DFT results

crystal; space group; case; theory; remark; γ_surf [J/m²]
Mg2Rh(10-10) surface; P-62m; 12.9 Å film; rev-vdW-DF2; doubtful: it includes the strain energy of another functional's geometry; 1.28
Ag4In(10-11) surface; R-3m; 7.7 Å film; PET-OMat-S (machine-learned potential); -; 0.57
HfSeTe(100) surface; F-43m; 9.7 Å film; PBEsol; doubtful: the cell's symmetry or starting geometry may have kept it from a lower structure; 0.78
CuHg2BS4(100) surface; I-4; 8.2 Å film; r²SCAN; -; 0.66
Sc2Pt5Zn(100) surface; Pbam; 5.6 Å film; HSEsol; doubtful: it includes the strain energy of another functional's geometry; 2.21
WNi3Zn2(110) surface; P4/mmm; 3.8 Å film; HSE06; doubtful: it includes the strain energy of another functional's geometry; 2.06
K4AgCl5(100) surface; I4; 9.5 Å film; HSE06; -; 0.15
BaTiRhP2(100) surface; I-4m2; 3.9 Å film; r²SCAN; doubtful: it includes the strain energy of another functional's geometry; 1.22
GaAlS3(010) surface; Pnma; 5.3 Å film; PET-OMat-S (machine-learned potential); -; 0.40
Mo3Ru2Ni(11-20) surface; P-6m2; 6.8 Å film; MACE-MPA-0 (machine-learned potential); -; 2.60
IrAsTe(100) surface; Pmn21; 13.8 Å film; LDA; doubtful: it includes the strain energy of another functional's geometry; 1.57
TaNi(001) surface; P4/nmm; 5.8 Å film; r2SCAN+rVV10; -; 4.00
RuPt2Au(11-20) surface; R-3m; 8.3 Å film; SOGGA; doubtful: it includes the strain energy of another functional's geometry; 2.43
In3Sn; Pm-3m; (111) surface, 13.6 Å film; PET-OMat-S (machine-learned potential); -; 0.29
Sr3As2(0001) surface; P-3m1; 13.5 Å film; WC; doubtful: it includes the strain energy of another functional's geometry; 0.51
Ag2CuAl2(10-11) surface; R-3m; 7.4 Å film; PET-OMat-S (machine-learned potential); -; 0.88